DFT results

NiSi (Pnma, #62), random substitution of silicon by phosphorus, Si-site fraction 12%, overall site fraction 6.2/100
functional: PBEsol
density: 6.13 g/cm³
volumetric strain with respect to the ideal crystal with an equal number of sites (error bar of at least 0.5 percentage points): -0.3 %

antiparallel bilayer of H-WTe2 on H-MoTe2 midway between AbA BaB and AbA CbC stacking, stacking notation starts at the bottom, capitals mark anions, common in-plane lattice imposed on the layers
functional: optB86b-vdW
remark: not checked against measurements
electrostatic potential difference (vacuum above minus vacuum below): 37.2 mV

dissociation step *CCCCC → *CCC + *C2 on the (110) facet of RhAl terminated by both Al and Rh
functional: r²SCAN+rVV10//rev-vdW-DF2
remark: the same calculation in rev-vdW-DF2 missed its lab check
forward barrier Ea,fwd, referenced to the adsorbed reactant: 1.60 eV

pristine Ru(0001) compared with an amorphous Si3N4 surface carrying 4.3 NH2 and 4.3 NH groups per nm², initial uptake of bis(2,4-dimethylpentadienyl)ruthenium after the inhibitor acetic acid (100 Pa; a layer with a one-molecule gap in each cell wherever it stays), precursor partial pressure 10 Pa
functional: transition-state theory on optB88-vdW//r²SCAN+rVV10 (no better than guessing on published processes)
remark: r2SCAN+rVV10 missed its lab check on sticking probabilities; first steps on ideal surfaces, not a film's selectivity; one patch of a glass that a learned potential made; the slab has a lower form; this approach missed its lab check on selectivity; uptake on Ru(0001) is rough; uptake on Si3N4 may be too low
log10 of the Ru(0001)/Si3N4 uptake rate ratio at 150 °C: 8.5
log10 of the Ru(0001)/Si3N4 uptake rate ratio at 250 °C: 6.8
log10 of the Ru(0001)/Si3N4 uptake rate ratio at 350 °C: 5.6

the aqueous cleavage of the Ge-Ge bond of Ge(GeH3)(OH)2-GeH3 (a cluster model of germanium) by F⁻ with NH4⁺, 3 further explicit waters, etchant at 1 mol/L, its parts already together, associative path
functional: ωB97M-V/SMD//B3LYP-D4
remark: this method missed its lab check
Gibbs energy change ΔG for forming the prereaction complex from the separated reactants at 25 °C: 19.9 kJ mol⁻¹
ΔG of TS1 for Ge-F bond formation at 25 °C with respect to the separate reactants: 46.3 kJ mol⁻¹
ΔG for forming the first intermediate, an adduct, from the separate reactants at 25 °C: 37.7 kJ mol⁻¹
ΔG_TS2 (Ge-Ge breaking, T = 25 °C, relative to the free reactants): 105.6 kJ mol⁻¹
relative Gibbs energy ΔG of INT2 (bond cleaved, incoming group bound to the central atom, 25 °C, separated reactants as zero): 98.3 kJ mol⁻¹
Gibbs free energy change at 25 °C from the isolated reactants to the third transition state (transfer of hydrogen): 117.3 kJ mol⁻¹

the aqueous oxidation of the Si-Ge bond of Si(GeH3)F2-GeH3 (a cluster model of SiGe) by HO2⁻, 3 further explicit waters, etchant at 1 mol/L, multistep oxidation
functional: ωB97M-V/C-PCM//B3LYP-D4
remark: this method missed its lab check
Gibbs energy change ΔG for forming the prereaction complex from the separated reactants at 25 °C: 21.5 kJ mol⁻¹
G(adduct intermediate) − G(separated reactants) at 25 °C: -59.1 kJ mol⁻¹
relative Gibbs energy of TS2 at 25 °C (forming Ge–O, breaking Si–Ge and O–O, transferring H, separated reactants = 0): -26.9 kJ mol⁻¹
free energy of the product complex with respect to the isolated reactants at 25 °C: -526.1 kJ mol⁻¹

amorphous multicomponent oxide with In, Ga and Zn cations in a mole ratio of 3:1:2, O atom (bonded to 2 In and 1 Zn; 2.48 Å from the defect) at interstitial H (charge -1; as a hydroxyl; nearest metals Ga at 2.4 Å, In at 2.6 Å, Zn at 2.7 Å, In at 2.7 Å and In at 2.9 Å)
functional: LAK on r²SCAN geometries
remark: such values missed their lab check; a learned potential made the glass; metals trap two of the electrons, and in HSE06 such forms are almost never as stable as charge +1; includes a lasting rearrangement of the glass
¹⁷O quadrupolar coupling constant C_Q: 5.09 MHz

isolated neutral He–Zr diatomic system, Φ = V/VC, with VC the bare-nucleus Coulomb repulsion, lowest electronic state found
functional: scalar-relativistic r²SCAN
remark: not checked against measurements; r2SCAN's free Zr atom has a configuration that isn't the lowest in CCSD(T)
screening function Φ(R = 0.6 Å): 0.0645
screening function Φ(R = 0.7 Å): 0.0461
screening function Φ(R = 0.8 Å): 0.0337
screening function Φ(R = 0.9 Å): 0.0250
screening function Φ(R = 1 Å): 0.0184
screening function Φ(R = 1.1 Å): 0.0134

gas-phase dissociative ionization e⁻ + AlH2(tBu) → AlH2⁺ + tBu + 2 e⁻
functional: B2GP-PLYP-D3(BJ)//ωB97X-D3(BJ)
remark: not checked against measurements
thermochemical onset at 0 K: 9.92 eV

dissociation of adsorbed CH2CHCHCH2 into adsorbed CH2CHCHCH and H on Ru(10-15)
functional: r²SCAN+rVV10//rev-vdW-DF2
remark: not checked against measurements
ΔE of reaction with adsorbates at infinite separation: 0.20 eV

gas-phase reaction GeCl(OH)3 → GeCl(OH)2 + OH
functional: ωB97M(2)//PBE0-D3(BJ)
remark: not checked against measurements
bond strength as the dissociation enthalpy at T = 298 K: 432.1 kJ mol⁻¹

the gas-phase reaction MgCp2 → MgCp + Cp
functional: a collision-limit estimate on ωB97M-V//PBE0-D3(BJ)
remark: not checked against measurements
upper bound on log10(k∞/s⁻¹) at 200 °C: -18.6
upper bound on log10(k∞/s⁻¹) at 300 °C: -11.9
upper bound on log10(k∞/s⁻¹) at 400 °C: -7.2

cyclo[CH2CH2CH2CH2CH2]* ⟶ cyclo[CH2CH2CH2CH2CH]* + H* on TaSi2(10-12) with Si termination
functional: RPBE//rev-vdW-DF2
remark: the barrier may be too low, as DFT didn't follow the whole path; the reactant is unbound in this method, so this means little
forward barrier Ea,fwd, referenced to the adsorbed reactant: 1.55 eV

orthorhombic-phase (100) Hf0.5Zr0.5O2 on top of a-SiO2, O atom (bonded to 2 Si at 1.65 Å with an angle of 113°; 1.6 Å into the amorphous SiO2 from the interface) in a stack
functional: r²SCAN ΔSCF on HSE06 geometries
remark: atoms' shifts narrowly missed their lab check; one small model of the interface; the alloy is an ordered stand-in; includes this model's interface dipole
O 1s BE shift (vs. mean line inside orthorhombic Hf0.5Zr0.5O2): 1.61 eV

polar Pca2₁ phase of ZrO2 with 6.25 cat.% Ce, (111) epitaxial film, -1% biaxial strain, alloy modeled by one Zr30Ce2O64 SQS
functional: r²SCAN+rVV10
volume per cation: 34.02 Å³
mean polar displacement of the anions from their fluorite sites: 0.284 Å
σ∥ (mean in-plane stress, tensile positive): -3.5 GPa

Si(001)-(2×1):H surface with SB steps of the nonrebonded type, bare only at the reaction site, reaction SiH2Cl* + H* → SiH2* + HCl(g) (elimination from an adsorbed fragment; the group's Cl leaves with the other site's H) at two neighbouring atoms of a step's edge (Si-SiH2Cl and Si-H), surface supercell of 4.73 nm²
functional: HSE06-D3(BJ)//r²SCAN+rVV10
remark: not checked against measurements; the path's product lies well above the lowest
ΔE_rxn (separated products): 3.33 eV
reaction energy to the adsorbed products, before desorption: 2.87 eV
desorption energy of the gaseous product: 0.47 eV